compound & symmetry & case & functional & result \\
\hline
triclinic CsAlC₂S₅O & P1 & - & r2SCAN & calculated band gap 1.24 eV \\
ZrIn2Al & I4/mmm & on the lattice of ZrIn2Ga & PBEsol+SOC & mean density of states in a window of roughly ±0.2 eV centred on EF 0.325 states/eV per atom; Fermi velocity averaged over the Fermi surface 6.531 10⁵ m/s \\
tetragonal Zn₃SSe₂ & I4̄m2 & (001)-plane biaxial strain: +2.4% & r2SCAN & volume per atom 22.0 Å^3/atom \\
Rb2NaLiSe2 & P-4m2 & - & PBEsol & ρ 3.506 g cm⁻³; average nearest-neighbour interatomic distance 3.034 Å; unit-cell parameter a 4.720 Å; c 7.628 Å; mean Rb-site bond distance (CN = 9) 3.517 Å \\